| compound | system | functional | remark | E° vs SHE [V] |
|---|---|---|---|---|
| aqueous [WO2F(OH)(H2O)2] + H⁺ + e⁻ ⇌ [WOF(OH)2(H2O)2] | - | ωB97M-V/SMD//B3LYP-D4 with no outer waters | this method missed its lab check; the method's mean absolute error on like measurements is 0.49 V | -0.45 |
| the aqueous half-reaction [TiF(OH)3(H2O)2] + e⁻ ⇌ [TiF(OH)3(H2O)2]⁻ | - | ωB97M-V/SMD//B3LYP-D4 with 12 explicit outer waters | the method's mean absolute error on like measurements is 0.19 V | -0.63 |
| the aqueous half-reaction [WOCl2(OH)(H2O)2] + e⁻ ⇌ [WCl2(OH)3(H2O)]⁻ | - | ωB97M-V/C-PCM//B3LYP-D4 with no outer waters and a literature proton hydration energy | the same calculation in ωB97M-V/SMD missed its lab check | -0.38 |
| aqueous half-reaction [TeOF3(OH)2]⁻ + 2 H⁺ + 2 e⁻ ⇌ [TeF3(OH)2]⁻ + H2O | - | ωB97M-V/SMD//B3LYP-D4 with 12 explicit outer waters plus a DLPNO-CCSD(T) correction found without them | the method's mean absolute error on like measurements is 0.08 V | 1.05 |
| the aqueous half-reaction [WOF(OH)3]⁻ + H2O + H⁺ + e⁻ ⇌ [WF(OH)4(H2O)]⁻ | - | ωB97M-V/SMD//B3LYP-D4 with 12 explicit outer waters | the method's mean absolute error on like measurements is 0.19 V | -0.84 |
| aqueous [WOF4(H2O)] + e⁻ = [WOF4(H2O)]⁻ | - | LC-ωPBE-D3(BJ)/SMD//B3LYP-D4 with no outer waters and a literature proton hydration energy | the same calculation in ωB97M-V/SMD missed its lab check; the method's mean absolute error on like measurements is 0.44 V | 0.04 |
| [NiCl(H2O)5]²⁺ + e⁻ ⇌ [NiCl(H2O)5]⁺ couple (aq) | - | PBE0-D3(BJ)/SMD//B3LYP-D4 with no outer waters and a literature proton hydration energy | the same calculation in ωB97M-V/SMD missed its lab check; the method's mean absolute error on like measurements is 0.38 V; spin-contaminated | 3.05 |
| one-electron, one-H⁺ reduction of aqueous [TiCl(OH)(H2O)4]²⁺ giving [TiCl(H2O)5]²⁺ | - | LC-ωPBE-D3(BJ)/SMD//B3LYP-D4 with no outer waters | the same calculation in ωB97M-V/SMD missed its lab check; the method's mean absolute error on like measurements is 0.44 V | 0.92 |
| the aqueous half-reaction [Cu(H2P2O7)(H2O)5] + e⁻ ⇌ [Cu(H2P2O7)(H2O)2]⁻ + 3 H2O | ligand, in any protonation state: pyrophosphate | ωB97M-V/SMD//B3LYP-D4 with no outer waters and a literature proton hydration energy | this method missed its lab check; the method's mean absolute error on like measurements is 0.49 V | 0.46 |
| aqueous [TiF3(OH)2]⁻/[TiF3(OH)2]²⁻ couple | - | ωB97M-V/SMD//B3LYP-D4 with no outer waters and a literature proton hydration energy | this method missed its lab check; the method's mean absolute error on like measurements is 0.49 V | -1.22 |
| electrode reaction [TeO2F3(OH)]²⁻ + 2H⁺ + 2e⁻ ⇄ [TeOF3(OH)]²⁻ + H2O (aqueous) | - | PBE0-D3(BJ)/SMD//B3LYP-D4 with 12 explicit outer waters | the method's mean absolute error on like measurements is 0.19 V | 1.13 |
| aqueous half-reaction [TiOCl(H2O)4]⁺ + e⁻ ⇌ [TiCl(OH)2(H2O)3] | - | ωB97M-V/SMD//B3LYP-D4 with 12 explicit outer waters | the method's mean absolute error on like measurements is 0.19 V | -0.26 |